Q: What does harmonic transition-state theory on r²SCAN+rVV10//rev-vdW-DF2 give for CH$_3$CCHCCH_ad → CH$_2$CCHCCH_ad + H_ad on the (010) facet of ScSi terminated by both Sc and Si (axis lengths c < a < b) (remark: the same calculation in rev-vdW-DF2 missed its lab check on barriers)?
A: The log10 of the forward rate constant in s⁻¹ (200 °C) is 5.0, the log10 of the forward rate constant in s⁻¹ (300 °C) is 6.3, the log10 of the forward rate constant in s⁻¹ (400 °C) is 7.2 and the log10 of the backward rate constant in s⁻¹ (300 °C, per site at unit coverages) is 6.5.

Q: What does optB88-vdW//rev-vdW-DF2 give for SiH$_2$Cl$_2$* → SiH$_2$Cl* + Cl* on I-precovered, Si-terminated TaSi$_2$(10$\bar{1}$2) (6.5 I/nm²) (supercell area of 1.53 nm²) (remark: the same calculation in rev-vdW-DF2 missed its lab check on clean surfaces' barriers; the layer rearranges into a higher form than its reference, and a lower one may exist; the search may have missed a lower arrangement of the layer)?
A: The energy of the transition state relative to the gas-phase reactant is 1.68 eV.

Q: What does ωB97X-D3(BJ) give for the gas-phase oxidative addition IrCp(CO) + GeH4 → IrH(GeH3)Cp(CO)?
A: The Hirshfeld charge on the Ir in the product is 0.05 e.

Q: What does RPBE give for a C3≡Si• dangling bond near the Al$_2$O$_3$/4H-SiC(0001) interface (0.8 Å into the 4H-SiC from interface 1, the Si face, (0001), of 4H-SiC against Al2O3, total charge 0, reaction: Si• + HCl → Si-Cl + H) (remark: one path at one site in one model; the start was held apart, and is no minimum; a doubtful saddle; no saddle lies above both ends; not checked against measurements)?
A: The forward barrier is 0.00 eV.

Task: estimate the r²SCAN+rVV10 on rev-vdW-DF2 geometries result for an ordered monolayer of the phosphonic acid C12H27O3P (R-PO(OH)2 → RPO3H* + ½ H2, R = dodecyl) on clean niobium (110) surface (packing density 4.34 molecules/nm², 1 per supercell) (remark: this kind of calculation missed its lab check; such changes were mostly too negative).
Answer: change in work function on coating -2.50 eV

Q: What does PBE0-D3(BJ)/SMD//B3LYP-D4 with 12 explicit outer waters give for [Ru(C$_3$H$_4$N$_2$)(H$_2$O)$_5$]²⁺ + C$_3$H$_4$N$_2$ ⇌ [Ru(C$_3$H$_4$N$_2$)$_2$(H$_2$O)$_4$]²⁺ + H$_2$O in water (ligand, in any protonation state: pyrazole) (remark: the same calculation in ωB97M-V/SMD missed its lab check; the method's mean absolute error on like measurements is 3.3 log units)?
A: The log10 of the binding constant at 25 °C is 8.1.

Q: What does RPBE//rev-vdW-DF2 give for AlH3(N(CH3)3) adsorbed on Al/Sc-terminated Al3Sc(111) precovered with 2.5 (MeCp) per nm² (supercell area of 2.03 nm²) (remark: the same calculation in rev-vdW-DF2 missed its lab check on clean surfaces; the surface itself rearranges; the layer rearranges into a higher form than its reference, and a lower one may exist; it may split as it lands; may include a further rebuilding of the surface)?
A: The adsorption energy (negative if bound) is 0.52 eV.

Task: estimate the r²SCAN+rVV10 result for a shorted MIM structure with TiN(001) plates and a (001)-oriented P4mm PbZr$_{0.5}$Ti$_{0.5}$O$_3$ insulator (17 cation planes thick, ending in (Zr,Ti)O2, ordered alloy, rock-salt TiN strained to fit the film, abrupt single-domain model, at the interface that the polarization points toward) (remark: not checked against measurements; the electrode is strained by up to 5.5%).
Answer: areal density of contacts from the film's O to the electrode's Ti 12.6 per nm², shortest length of contacts from the film's O to the electrode's Ti 2.19 Å, mean length of contacts from the film's O to the electrode's Ti 2.19 Å, areal density of contacts from the film's Ti to the electrode's Ti 12.6 per nm², shortest length of contacts from the film's Ti to the electrode's Ti 2.85 Å and mean length of contacts from the film's Ti to the electrode's Ti 2.85 Å

Task: estimate the PBEsol ΔSCF on r²SCAN+rVV10 geometries result for a C atom (in C6O5W; bonded to O and W, and to N of the surface) of reacted W(CO)6 (split into C6O5W (on Ga and N) and O (on Ga)) on bare GaN (10$\bar{1}$0) substrate (θ = 1.01 nm⁻²) (remark: its lab check passed, but had no case like this; other products may be lower; less sure, as electrons probably drifted into a level that the hole pulls down).
Answer: core-level C 1s binding energy (from the vacuum level of the adsorbate-free surface, calibrated to one measured line) 291.59 eV

Task: estimate the result of a collision-limit estimate on PBE0-D3(BJ) for the gas-phase reaction Ru(CO)4(SMe2) → Ru(CO)4 + Me2S (remark: not checked against measurements).
Answer: log10 of an upper bound on the high-pressure rate constant in s⁻¹ (200 °C) 6.6

Q: What does optB88-vdW//rev-vdW-DF2 give for cyclo-CCCH$_2$CH$_2$CCH(O)CH$_2$CH$_2$ adsorbed on Ir(100) (remark: the same calculation in rev-vdW-DF2 missed its lab check)?
A: The formation energy (against H2O(g), CH4(g) and H2(g)) is 6.18 eV.

Task: estimate the DFT (LDA) result for antipolar orthorhombic (Pbca) HfO2 with Se on 1.56% of the anion sites (variable-cell relaxation to zero stress, Hf$_{32}$O$_{63}$Se supercell) (remark: not checked against measurements).
Answer: shortest edge of the pseudocubic cell 4.973 Å, middle edge of the pseudocubic cell 5.014 Å and longest edge of the pseudocubic cell 5.199 Å

Q: What does PBEsol on HSE06 geometries give for a lithium–sodium defect pair (Li$_\text{Mg}$–Na$_\text{Mg}$) in magnesia (Fm$\bar{3}$m) (charge 0, spin 1, about C2v symmetry, nucleus: Na with 6 O at 2.20 to 2.27 Å, part of the defect, 2.27 Å from the atom with the most spin) (remark: HSE06, which gave the structure, may spread the hole too far; the isotropic part lacks core polarization)?
A: The isotropic ²³Na hyperfine coupling a is -4.20 MHz and the axial ²³Na hyperfine coupling b (A∥ = a + 2b) is -0.44 MHz.

Task: estimate the DFT-r2SCAN result for bismuth diffusing by the vacancy mechanism in niobium mononitride (P$\bar{6}$m2) (replacing niobium, with a niobium-site vacancy as its partner) (remark: not checked against measurements; activation energies built on it missed their lab check).
Answer: migration barrier (within the (001) plane) 3.15 eV, upper bound on the migration barrier (in all three dimensions) 3.53 eV and top of the highest hop in which the guest moves (above the lowest guest-vacancy pair) 1.69 eV

Task: estimate the rev-vdW-DF2 result for outward diffusion of C at the TiN(100) surface (1.4 at./nm² of C, subsurface-to-surface migration between the most stable sites, starting depth up to 2.15 Å) (remark: not checked against measurements; a host atom moved far off its site).
Answer: overall barrier (without zero-point energy) 0.99 eV, zero-point correction to the barrier -0.03 eV and rate prefactor (300 °C) 1e+13 s⁻¹

Task: estimate the DD-RSH-CAM result for zinc on the titanium site (Zn$_\text{Ti}$) in rutile (titania).
Answer: transition level above valence band (+2/0) 1.01 eV, transition level below conduction band (+2/0) 3.11 eV, transition level above valence band (0/-2) 1.02 eV and transition level below conduction band (0/-2) 3.10 eV

Q: What does DFT-PBEsol give for the band of the Si-O stretch of O bonded to Hf and Si (one mode per cell) at the reacting site after the step Hf-O-H* + GaMe3 → Hf-O-GaMe2* + CH4 (earlier: HfCl4 binds at O-H and loses Cl as HCl, then H2O replaces the grafted group's Cl with OH, releasing HCl (three times)) on alpha-cristobalite SiO$_2$ (101) surface carrying 4.9 × 10¹⁴ single silanols/cm² (1.6 nm² surface cell) (remark: not checked against measurements; the product may have lower forms; rough, from few k-points)?
A: The infrared intensity (per cell, summed over both in-plane directions) is 120 km/mol.

Task: estimate the HSE06 on r²SCAN geometries result for an In atom (neighbours O at 2.04, 2.11, 2.12, 2.14 and 2.28 Å; nearest metal Zn at 3.04 Å; 2.24 Å from the defect) at an O vacancy with one H 2.7 Å away (charge 0; as H on metal; the missing O was bonded to 2 In and 1 Zn; the metals nearest to the vacant site are In at 1.7 Å, Zn at 2.1 Å, In at 2.2 Å, In at 3.1 Å and Zn at 3.7 Å) in amorphous InZnO_x (In/Zn = 1/1) (remark: a learned potential made the glass; this form is never the stable one in HSE06).
Answer: net s spin on the atom (in its PAW sphere) 0.001 electrons, net p spin on the atom (in its PAW sphere) 0.002 electrons and net d spin on the atom (in its PAW sphere) 0.004 electrons

Task: estimate the DFT-r2SCAN result for rhenium on the scandium site (Re$_\text{Sc}$) in cubic scandia (Wyckoff 8a site, 6-fold coordinated by O, mean neighbour distance 2.12 Å).
Answer: distance from the Re atom to its nearest neighbour, O (charge 0) 2.12 Å, displacement of the Re atom from the lattice site (charge 0) 0.00 Å, distance from the Re atom to its nearest neighbour, O (charge -1) 2.15 Å, displacement of the Re atom from the lattice site (charge -1) 0.18 Å, distance from the Re atom to its nearest neighbour, O (charge -2) 2.19 Å and displacement of the Re atom from the lattice site (charge -2) 0.32 Å

Task: estimate the HSE06//r²SCAN+rVV10 result for initially bare InP(110), after adsorbing 2.7 F per nm² (1.47 nm² cell) (remark: a rebuilt layer, which a real surface needn't reach; r2SCAN+rVV10 missed its lab check on level shifts).
Answer: highest occupied level of the slab's upper half (relative to vacuum) -6.61 eV and lowest unoccupied level of the slab's upper half (relative to vacuum) -4.85 eV

Task: estimate the G0W0@ωB97X-D3(BJ)//ωB97X-D3(BJ) result for gaseous SiH2Br2 (name: dibromosilane) (remark: not checked against measurements).
Answer: binding energy of occupied level 7 (counted from the highest, with levels of like energy grouped) 24.3 eV and binding energy of occupied level 8 (counted from the highest, with levels of like energy grouped) 25.0 eV

Q: What does ωB97X-D3(BJ) give for the gas-phase abstraction Pt(CH3)3Cp + CH3 → Pt(CH2)(CH3)2Cp + CH4?
A: The activation entropy at 298 K and 1 bar (from separated reactants, doublet path) is -138.8 J/(mol K) and the zero-point contribution to the activation enthalpy (from separated reactants, doublet path) is -2.5 kJ/mol.

Task: estimate the transition-state theory with Eckart tunneling on PBE0-D3(BJ)//ωB97X-D3(BJ) result for the gas-phase ligand exchange via proton transfer In(CH$_3$)$_3$ + (CH$_3$)$_3$CNH$_2$ → In((CH$_3$)$_3$CNH)(CH$_3$)$_2$ + CH$_4$ (remark: the same calculation in ωB97M-V missed its lab check on rates).
Answer: log10 of the rate constant in cm³ molecule⁻¹ s⁻¹ (100 °C, high-pressure limit) -22.9, log10 of the rate constant in cm³ molecule⁻¹ s⁻¹ (200 °C, high-pressure limit) -21.5, log10 of the rate constant in cm³ molecule⁻¹ s⁻¹ (300 °C, high-pressure limit) -20.5 and log10 of the rate constant in cm³ molecule⁻¹ s⁻¹ (400 °C, high-pressure limit) -19.7

Task: estimate the optB86b-vdW result for a 4-layer stack of GaSe in AbbA CaaC AbbA BccB stacking (sites lettered from the bottom, anions in capitals) (remark: not checked against measurements; sensitive to the choice of valence shells).
Answer: interlayer binding energy (per interface) 18.73 meV/Å²

Task: estimate the LDA + Kubo-Greenwood on PBEsol geometries result for randomly placed Ir atoms on Rh sites in Rh (Fm-3m) (25.0 per 100 lattice sites, atoms at rest, averaged over directions) (remark: the extrapolation to zero broadening is over 20% unsure; spin-orbit coupling, which is left out, would probably raise it).
Answer: residual resistivity 3.1 μΩ cm and residual resistivity per defect concentration 0.12 μΩ cm per % of sites

Q: What does RPBE ΔSCF on r²SCAN+rVV10 geometries give for a Se atom (bonded to 2 H, and to 2 Mo of the surface) of intact adsorbed H2Se on bare Mo(110) surface (θ = 0.89 nm⁻²) (remark: its lab check passed, but had no case like this; its calibration, in a metal, may not carry over; at best metastable, as a reacted form is lower)?
A: The core-level Se 3d5/2 binding energy (from the Fermi level, calibrated to one measured line) is 56.00 eV.

Q: What does HSE06 on r²SCAN geometries give for an In atom (bonded to 6 O; 3.74 Å from the defect) at interstitial H (charge +1; as a hydroxyl; nearest metals Ga at 2.4 Å, In at 2.6 Å, In at 2.7 Å, In at 3.4 Å and In at 3.6 Å) in amorphous InGaO_x (In/Ga = 3/1) (remark: such values missed their lab check, which had only other elements; a learned potential made the glass)?
A: The quadrupole coupling C_Q of ¹¹⁵In is -234 MHz.

Q: What does HSE06 ΔSCF on r²SCAN geometries give for a Zn atom (neighbours O at 1.92, 1.97 and 2.01 Å; H at 1.63 Å; nearest metal Zn at 2.93 Å; 1.63 Å from the defect) at an O vacancy holding one H (charge -1; as H on metal; the missing O was bonded to 4 Zn; nearest metals Zn at 1.9 Å, Zn at 2.0 Å, Zn at 2.1 Å, Zn at 2.2 Å and Zn at 3.4 Å) in amorphous Ga-Zn oxide (Ga:Zn = 1:5) (remark: not checked against measurements; a learned potential made the glass; it may ionize in a larger cell; metals trap two of the electrons, and in HSE06 such forms are almost never as stable as charge +1; without the cell's charged background, about 0.2 eV higher per unit of positive charge)?
A: The core-level Zn 2p binding-energy shift (relative to its element's mean in the defect-free film) is -0.27 eV.

Q: What does RPBE//rev-vdW-DF2 give for Al(CH$_3$)$_3$ adsorbed on the Al-terminated Al$_3$Ti(110) surface precovered with 17.1 Al atoms/nm² (supercell area of 1.4 nm²) (remark: the same calculation in rev-vdW-DF2 missed its lab check on clean surfaces; an adsorbed state may be short-lived)?
A: The change in adsorption energy from the clean surface (positive if weaker) is 0.16 eV.

Q: What does rev-vdW-DF2 give for an ordered monolayer of the alcohol C10H5F17O (R-OH → RO* + ½ H2, R = 1H,1H,2H,2H-perfluorodecyl) on clean copper (111) surface (packing density 3.04 molecules/nm², 1 per supercell) (remark: this kind of calculation missed its lab check)?
A: The monolayer thickness (from the uncoated surface's top atom to the molecules', not counting H) is 11.8 Å.

Task: estimate the LAK on r²SCAN geometries result for an H atom (neighbours Zn at 1.71 Å (which has 3 O), Ga at 1.84 Å (3 O); nearest O at 2.47 and 2.51 Å) at an O vacancy with one H 3.0 Å away (charge 0; as H on metal; the missing O was bonded to 2 Ga and 2 Zn; the metals nearest to the vacant site are Ga at 1.9 Å, Zn at 2.1 Å, Ga at 2.1 Å, Zn at 3.2 Å and Ga at 3.2 Å) in amorphous Ga-Zn oxide (Ga:Zn = 2:1) (remark: not checked against measurements; a learned potential made the glass; this form is never the stable one in HSE06).
Answer: isotropic ¹H hyperfine coupling 84 MHz, principal ¹H hyperfine value (smallest in size) 80.0 MHz, principal ¹H hyperfine value (middle in size) 81.0 MHz and principal ¹H hyperfine value (largest in size) 92.0 MHz

Task: estimate the DFT-r2SCAN result for Cu in place of an interfacial Al atom in the Al$_3$Sc(111)/Ru(0001) coincidence cell (A = 0.87 nm² per solute, coincidence lattice of 3:13 surface meshes, azimuthal rotation 16.1°, Ru strained by 2.7% and 2.7%) (remark: not checked against measurements; an idealized interface, with no sites tried inside the Ru; the conductor would break within itself first).
Answer: free-surface segregation energy from a substitutional site in bulk Al3Sc (negative if bound) (solute on the Al3Sc fracture surface) 0.48 eV